{"compound": "solid Fe(C8H13O3)3 (C8H13O3 has SMILES CC([O-])=CC(=O)OC(C)(C)C)", "system": "P21/c molecular crystal with 4 formula units in the primitive unit cell", "method": "r2SCAN+rVV10//rev-vdW-DF2", "remark": "the same calculation in rev-vdW-DF2 missed its lab check on differences between like compounds", "electronic energy change on sublimation (no vibrational terms) [kJ mol⁻¹]": 168.7, "sublimation enthalpy at 298 K, estimated as the static lattice energy magnitude minus 2RT [kJ mol⁻¹]": 163.8}
{"compound": "solid W(C9H14Si)2 (C9H14Si has SMILES C[Si](C)(C)c1ccccc1)", "system": "molecular crystal, space group P212121, 4 formula units per primitive cell, hypothetical structure by analogy with the chromium compound", "method": "r2SCAN-D4//rev-vdW-DF2", "remark": "the same calculation in rev-vdW-DF2 missed its lab check on differences between like compounds", "electronic energy change on sublimation (no vibrational terms) [kJ mol⁻¹]": 115.1, "sublimation enthalpy at 298 K, estimated as the static lattice energy magnitude minus 2RT [kJ mol⁻¹]": 110.1, "static sublimation energy (D4 dispersion term only) [kJ mol⁻¹]": 82.0}
{"compound": "solid C8H18S2Te (SMILES CC(C)(C)S[Te]SC(C)(C)C)", "system": "C2/c molecular crystal with 2 formula units in the primitive unit cell", "method": "rev-vdW-DF2", "remark": "this method missed its lab check on differences between like compounds; this functional's sublimation energies depend on the pseudopotentials", "electronic energy change on sublimation (no vibrational terms) [kJ mol⁻¹]": 110.0, "molar sublimation enthalpy Δ_subH_m(298 K) [kJ mol⁻¹]": 105.4, "energy cost of breaking up the lattice into free molecules without geometry relaxation [kJ mol⁻¹]": 117.9, "single-molecule energy change on optimisation in vacuo from the solid-state geometry [kJ mol⁻¹]": -7.9}
{"compound": "solid Yb(C12H26N5)(C5H5)2 (C12H26N5 has SMILES CC(C)N=C(N=C(N(C)C)N(C)C)[N-]C(C)C)", "system": "P-1 molecular crystal with 2 formula units in the primitive unit cell", "method": "PBE0-D4//rev-vdW-DF2", "remark": "the same calculation in rev-vdW-DF2 missed its lab check on differences between like compounds", "electronic energy change on sublimation (no vibrational terms) [kJ mol⁻¹]": 122.1, "sublimation enthalpy at 298 K, estimated as the static lattice energy magnitude minus 2RT [kJ mol⁻¹]": 117.1, "static sublimation energy (D4 dispersion term only) [kJ mol⁻¹]": 142.6}
{"compound": "solid Ga(C4H10NO)(tBu)2 (C4H10NO has SMILES CNCCC[O-])", "system": "molecular crystal, space group Pbcn, 8 formula units per primitive cell", "method": "r2SCAN-D4//rev-vdW-DF2", "remark": "the same calculation in rev-vdW-DF2 missed its lab check on differences between like compounds", "electronic energy change on sublimation (no vibrational terms) [kJ mol⁻¹]": 112.1, "sublimation enthalpy at 298 K, estimated as the static lattice energy magnitude minus 2RT [kJ mol⁻¹]": 107.1, "static sublimation energy (D4 dispersion term only) [kJ mol⁻¹]": 59.4}
{"compound": "sublimation 1/2 Mg2(C8H11N2)2(tBu)2(s) → MgC12H20N2(g) (C8H11N2 has SMILES CC(C)N=Cc1ccc[n-]1)", "system": "molecular crystal, sp. gr. P-1, Z(primitive) = 1", "method": "rev-vdW-DF2", "remark": "this method missed its lab check on differences between like compounds; this functional's sublimation energies depend on the pseudopotentials", "electronic energy change on sublimation (no vibrational terms) [kJ mol⁻¹]": 141.7, "molar sublimation enthalpy Δ_subH_m(298 K) [kJ mol⁻¹]": 137.5}
{"compound": "solid Ta(C2H6NO)(NMe2)4 (C2H6NO has SMILES CN(C)[O-])", "system": "molecular crystal, space group Pca21, 8 formula units per primitive cell", "method": "rev-vdW-DF2", "remark": "this method missed its lab check on differences between like compounds; this functional's sublimation energies depend on the pseudopotentials", "electronic energy change on sublimation (no vibrational terms) [kJ mol⁻¹]": 102.7, "sublimation enthalpy at 298 K, estimated as the static lattice energy magnitude minus 2RT [kJ mol⁻¹]": 97.7, "energy cost of breaking up the lattice into free molecules without geometry relaxation [kJ mol⁻¹]": 104.9, "single-molecule energy change on optimisation in vacuo from the solid-state geometry [kJ mol⁻¹]": -2.2}
{"compound": "solid Bi(C9H18NSe2)3 (C9H18NSe2 has SMILES CCCCN(CCCC)C(=[Se])[Se-])", "system": "molecular crystal, SG P-1, 4 f.u./primitive cell, disordered structure treated as ordered", "method": "PBE0-D4//rev-vdW-DF2", "remark": "the same calculation in rev-vdW-DF2 missed its lab check on differences between like compounds", "electronic energy change on sublimation (no vibrational terms) [kJ mol⁻¹]": 251.3, "sublimation enthalpy at 298 K, estimated as the static lattice energy magnitude minus 2RT [kJ mol⁻¹]": 246.4, "static sublimation energy (D4 dispersion term only) [kJ mol⁻¹]": 271.5}
{"compound": "sublimation 1/4 Tl4(OtBu)4(s) → TlC4H9O(g)", "system": "P-43n molecular crystal with 8 formula units in the primitive unit cell", "method": "r2SCAN+rVV10//rev-vdW-DF2", "remark": "the same calculation in rev-vdW-DF2 missed its lab check on differences between like compounds", "electronic energy change on sublimation (no vibrational terms) [kJ mol⁻¹]": 152.2, "sublimation enthalpy at 298 K, estimated as the static lattice energy magnitude minus 2RT [kJ mol⁻¹]": 147.2}
{"compound": "solid Os(C16H20) (C16H20 has SMILES CC(C)(c1ccc[cH-]1)C(C)(C)c1ccc[cH-]1)", "system": "hypothetical P21/c molecular crystal with 12 formula units in the primitive cell, packing taken from the Ru analog", "method": "PBE0-D4//rev-vdW-DF2", "remark": "the same calculation in rev-vdW-DF2 missed its lab check on differences between like compounds", "electronic energy change on sublimation (no vibrational terms) [kJ mol⁻¹]": 99.2, "sublimation enthalpy at 298 K, estimated as the static lattice energy magnitude minus 2RT [kJ mol⁻¹]": 94.2, "static sublimation energy (D4 dispersion term only) [kJ mol⁻¹]": 106.7}
{"compound": "solid Sr(C17H29)2(thf) (C17H29 has SMILES CC(C)(C)c1cc(C(C)(C)C)[c-](C(C)(C)C)c1)", "system": "hypothetical P21/c molecular crystal with 4 formula units in the primitive cell, packing taken from the Ba analog", "method": "PBE0-D4//rev-vdW-DF2", "remark": "the same calculation in rev-vdW-DF2 missed its lab check on differences between like compounds", "electronic energy change on sublimation (no vibrational terms) [kJ mol⁻¹]": 137.4, "sublimation enthalpy at 298 K, estimated as the static lattice energy magnitude minus 2RT [kJ mol⁻¹]": 132.4, "static sublimation energy (D4 dispersion term only) [kJ mol⁻¹]": 162.4}
{"compound": "solid Ti(iPr-amd)(C5Me5)(Et)", "system": "molecular crystal, space group P21/c, 8 formula units per primitive cell", "method": "rev-vdW-DF2", "remark": "this method missed its lab check on differences between like compounds; this functional's sublimation energies depend on the pseudopotentials", "electronic energy change on sublimation (no vibrational terms) [kJ mol⁻¹]": 124.8, "sublimation enthalpy at 298 K, estimated as the static lattice energy magnitude minus 2RT [kJ mol⁻¹]": 119.9, "energy cost of breaking up the lattice into free molecules without geometry relaxation [kJ mol⁻¹]": 129.2, "single-molecule energy change on optimisation in vacuo from the solid-state geometry [kJ mol⁻¹]": -4.4}
{"compound": "solid C12H36AsClN2Si4 (SMILES C[Si](C)(C)N([As](Cl)N([Si](C)(C)C)[Si](C)(C)C)[Si](C)(C)C)", "system": "crystalline molecular solid, Pbca phase, Z = 8 per primitive cell", "method": "r2SCAN+rVV10//rev-vdW-DF2", "remark": "the same calculation in rev-vdW-DF2 missed its lab check on differences between like compounds", "electronic energy change on sublimation (no vibrational terms) [kJ mol⁻¹]": 120.2, "sublimation enthalpy at 298 K, estimated as the static lattice energy magnitude minus 2RT [kJ mol⁻¹]": 115.2}
{"compound": "solid LiMg(hmds)3", "system": "molecular crystal, space group P-1, 2 formula units per primitive cell", "method": "r2SCAN+rVV10//rev-vdW-DF2", "remark": "the same calculation in rev-vdW-DF2 missed its lab check on differences between like compounds", "electronic energy change on sublimation (no vibrational terms) [kJ mol⁻¹]": 146.3, "sublimation enthalpy at 298 K, estimated as the static lattice energy magnitude minus 2RT [kJ mol⁻¹]": 141.4}
{"compound": "sublimation reaction 2 MoSF4(s) → Mo2F8S2(g)", "system": "chain structure, space group Pca21, 24 formula units per primitive cell", "method": "r2SCAN-D4//rev-vdW-DF2", "remark": "the same calculation in rev-vdW-DF2 missed its lab check on differences between like compounds; the volume may be wrong, to judge by measurements", "electronic energy change on sublimation (no vibrational terms) [kJ mol⁻¹]": 93.7, "sublimation enthalpy at 298 K, estimated as the static lattice energy magnitude minus 2RT [kJ mol⁻¹]": 88.8}
{"compound": "solid Tb(C5H4SiMe3)3 (C5H4SiMe3 has SMILES C[Si](C)(C)c1cc[cH-]c1)", "system": "crystalline molecular solid, Pbca phase, Z = 8 per primitive cell", "method": "r2SCAN+rVV10//rev-vdW-DF2", "remark": "the same calculation in rev-vdW-DF2 missed its lab check on differences between like compounds", "electronic energy change on sublimation (no vibrational terms) [kJ mol⁻¹]": 154.6, "sublimation enthalpy at 298 K, estimated as the static lattice energy magnitude minus 2RT [kJ mol⁻¹]": 149.7}
{"compound": "solid Re(C5HMe4)O3 (C5HMe4 has SMILES Cc1c(C)c(C)[cH-]c1C)", "system": "molecular crystal, space group P21/c", "method": "PBE0-D4//rev-vdW-DF2", "remark": "the same calculation in rev-vdW-DF2 missed its lab check on differences between like compounds", "electronic energy change on sublimation (no vibrational terms) [kJ mol⁻¹]": 119.0, "molar sublimation enthalpy Δ_subH_m(298 K) [kJ mol⁻¹]": 113.3, "static sublimation energy (D4 dispersion term only) [kJ mol⁻¹]": 94.1}
{"compound": "solid Rh(C12H21Si)(C5H11Si)2 (C12H21Si has SMILES Cc1c(C)c([Si](C)(C)C)[c-](C)c1C, C5H11Si has SMILES [CH-]=C[Si](C)(C)C)", "system": "crystallizing as discrete molecules in P212121, with Z = 4 for the primitive cell", "method": "PBE0-D4//rev-vdW-DF2", "remark": "the same calculation in rev-vdW-DF2 missed its lab check on differences between like compounds", "electronic energy change on sublimation (no vibrational terms) [kJ mol⁻¹]": 116.3, "sublimation enthalpy at 298 K, estimated as the static lattice energy magnitude minus 2RT [kJ mol⁻¹]": 111.4, "static sublimation energy (D4 dispersion term only) [kJ mol⁻¹]": 150.8}
{"compound": "solid Cd(tmeda)(C8H4F3O2S)2 (C8H4F3O2S has SMILES O=C(C=C([O-])C(F)(F)F)c1cccs1)", "system": "P21/c molecular crystal with 4 formula units in the primitive unit cell", "method": "PBE0-D4//rev-vdW-DF2", "remark": "the same calculation in rev-vdW-DF2 missed its lab check on differences between like compounds", "electronic energy change on sublimation (no vibrational terms) [kJ mol⁻¹]": 171.1, "sublimation enthalpy at 298 K, estimated as the static lattice energy magnitude minus 2RT [kJ mol⁻¹]": 166.1, "static sublimation energy (D4 dispersion term only) [kJ mol⁻¹]": 177.1}
{"compound": "solid lanthanum iPr-guanidinate complex La(iPr-guan)3", "system": "hypothetical C2/c molecular crystal with 4 formula units in the primitive cell, packing taken from the Nd analog", "method": "r2SCAN+rVV10//rev-vdW-DF2", "remark": "the same calculation in rev-vdW-DF2 missed its lab check on differences between like compounds", "electronic energy change on sublimation (no vibrational terms) [kJ mol⁻¹]": 162.7, "sublimation enthalpy at 298 K, estimated as the static lattice energy magnitude minus 2RT [kJ mol⁻¹]": 157.8}
{"compound": "solid PbZn(hfac)4", "system": "molecular crystal, space group P21/c, 8 formula units per primitive cell, an ordered model of a disordered crystal", "method": "r2SCAN+rVV10//rev-vdW-DF2", "remark": "the same calculation in rev-vdW-DF2 missed its lab check on differences between like compounds; the crystal wasn't fully relaxed", "electronic energy change on sublimation (no vibrational terms) [kJ mol⁻¹]": 217.6, "sublimation enthalpy at 298 K, estimated as the static lattice energy magnitude minus 2RT [kJ mol⁻¹]": 212.7}
{"compound": "the sublimation In2(tBu)4(C2H6NO)2(s) → In2(tBu)4(C2H6NO)2(g) (C2H6NO has SMILES CN(C)[O-])", "system": "molecular crystal, space group P-1, 2 formula units per primitive cell, hypothetical packing copied from the Ga analogue", "method": "PBE0-D4//rev-vdW-DF2", "remark": "the same calculation in rev-vdW-DF2 missed its lab check on differences between like compounds; the real compound may be bridged, and far less volatile", "electronic energy change on sublimation (no vibrational terms) [kJ mol⁻¹]": 119.5, "sublimation enthalpy at 298 K, estimated as the static lattice energy magnitude minus 2RT [kJ mol⁻¹]": 114.5, "static sublimation energy (D4 dispersion term only) [kJ mol⁻¹]": 134.3}